## VMo (space group Pm-3m)
HSE12 results
calculated bandgap: 0.00 eV

## YScAu2Ga2 (space group P-3m1), cell parameters taken from YScCu2Ga2
PBEsol results
calculated bandgap: 0.00 eV

## RbCdYBr5Cl (space group P1), [001] axis strained uniaxially by +2%
DD-PBE0 results
calculated bandgap: 6.21 eV

## Ba6Te2S3Se (space group C2)
PBE0-1/3 results
calculated bandgap: 3.70 eV

## Sn3Pb2Si3 (space group P3m1)
rSCAN results
calculated bandgap: 0.00 eV

## Zr2V3Cr (space group R-3m)
HSE12s results
calculated bandgap: 0.00 eV

## MgPtPd2 (space group P4/mmm), +2% biaxial strain in the (001) plane, other dimensions held
HSE06 results
calculated bandgap: 0.00 eV

## SrH2PbO2BrCl (space group Cm)
r2SCAN results
calculated bandgap: 3.80 eV

## ZnHg3W2O8 (space group P1)
N12-SX results
calculated bandgap: 2.96 eV

## Cd2Zn2Se3Te (space group Pm)
B1WC results
calculated bandgap: 1.62 eV

## In3AlSb4 (space group Amm2)
revPBE0 results
calculated bandgap: 1.36 eV

## Ge2STe3 (space group Cm), biaxial ε∥ = +0.8%, (001) plane
HISS results
remark: doubtful: a label or description may not fit the structure that was computed
calculated bandgap: 0.95 eV

## GaAl4N2As3 (space group R3m), biaxial ε∥ = +1.5%, (0001) plane
r2SCAN results
calculated bandgap: 0.00 eV

## IrZn6 (space group Fm-3m)
HSE06 results
calculated bandgap: 0.00 eV

## AuCN (space group P6mm)
GW (G₀W₀@r²SCAN) results
calculated bandgap: 1.93 eV

## Mg2GaBiO6 (space group R3)
QSGW results
calculated bandgap: 3.89 eV

## Ni2Si (space group Fm-3m), cell parameters taken from Ir2Si
SCAN+rVV10 results
calculated bandgap: 0.00 eV
expt.: unstrained Ni2Si (Pnma): band gap = 0 eV (metallic, no gap)

## VTa2W3 (space group P4/mmm)
AM05 results
calculated bandgap: 0.00 eV

## SrYPt2 (space group Amm2), cell parameters taken from CaYPt2
HSE06 results
calculated bandgap: 0.00 eV

## Ta2Ti3C2N3 (space group P3m1), cell parameters taken from Ta2Mo3C2N3
HSE06 results
calculated bandgap: 0.00 eV

## NaYIn2Cl6 (space group R3)
LDA (VWN) results
calculated bandgap: 3.60 eV

## TiP2O6F2 (space group P-3m1)
HSE06+D3 results
calculated bandgap: 4.13 eV

## Mg2Cd2HgTe5 (space group Imm2), biaxial ε∥ = -1.6%, (100) plane
ωB97X results
remark: doubtful: the k-mesh, or the interpolation on it, may be too coarse
calculated bandgap: 6.08 eV

## Ga6SbAs5 (space group Cm)
PBEsol results
remark: doubtful: the gap is so narrow that the bands may be crossed or inverted
calculated bandgap: 0.04 eV